DFT results

Co₃V [#221] was studied in DFT (PBEsol), where its density of electronic states g(E) within roughly 0.2 eV on either side of the Fermi level equals 0.812 states/eV per atom and its average Fermi velocity equals 2.860 10⁵ m/s.
ordered W₀.₇₅Mo₀.₂₅O₃ [#107] was studied in HSE06 hybrid DFT, where its formation energy per atom equals -2.06 eV per atom.
Within r2SCAN+D3(BJ), C₂H₄S₂ [#33] (+2.25% shear deformation between [010] and [100]) (remark: doubtful: the cell may not be fully relaxed) is found to have a CBM effective mass of 2.38 mₑ.
rhombohedral BTO was studied in r2SCAN meta-GGA, where its computed Eg (direct) equals 3.053 eV. Experimentally, BaTiO3 (tetragonal, P4mm) has a smallest direct gap of 3.13 eV (single crystal, 298 K, from k^2 extrapolation, optical absorption edge).
Within r2SCAN meta-GGA, Ba₃Sn₄Zn₂ [#12] is found to have an a-axis length of 13.12 Å, a cell length b of 4.721 Å, a c lattice constant of 9.605 Å, a calculated density of 5.712 g/cm³, a mean nearest-neighbour distance of 2.964 Å and a β (conventional cell) of 95.92 degrees.
Within r2SCAN meta-GGA, Co₇Ru₅ [#156] is found to have a formation energy per atom of 0.14 eV per atom.
Within DFT (PBEsol), Au₂CrPd₉ [#139] (I4/mmm-ordered, unlike-pair fraction 56%) is found to have an average volume per atom of 14.9 Å³ per atom.
CuPdRh₆ [#12] (C2/m-ordered, unlike-pair fraction 83%) was studied in r2SCAN meta-GGA, where its formation energy per atom equals 0.06 eV per atom.
MgHf4N5 [I4/m] (+1.5% uniaxial strain along [001], other dimensions held) was studied in DFT (PBEsol), where its computed band gap Eg equals 0.00 eV.
AsCu₃Te₄ [#121] (+1.5% shear deformation between [110] and [001]) was studied in optB88-vdW, where its computed band gap Eg equals 0.00 eV.
C₄H₁₂Br₄FeP [#216] was studied in HSE06+D3, where its average volume per atom equals 15.7 Å³ per atom.
Mg2HgZn2Te5 [R3m] was studied in MACE-MPA-0 (machine-learned potential), where its bulk modulus K equals 37 GPa.
Ne [Fm-3m] was studied in PET-OMat-S+D3(BJ) (machine-learned potential), where its bulk modulus K equals 15 GPa. Experimentally, Ne (solid) has a bulk modulus of 1.1 GPa (low-temperature solid).
Within HISS, Cu₃Ga [#221] is found to have an average volume per atom of 12.5 Å³ per atom.
Au₂Nb [#191] was studied in DFT (PBEsol), where its density of electronic states g(E) within roughly 0.2 eV on either side of the Fermi level equals 0.330 states/eV per atom, its average Fermi velocity equals 5.867 10⁵ m/s, its Hill shear modulus equals 73.96 GPa, its VRH Young's modulus equals 198.2 GPa, its c11 equals 338.6 GPa and its c12 equals 180.6 GPa.
Within PET-OMAD-S (machine-learned potential), CN₂Ta₃W [#44] is found to have an average volume per atom of 11.5 Å³ per atom.